Simulation summary

Cs1 I5 Zn2 in C2 / GAM / formation energy -0.95 eV atom⁻¹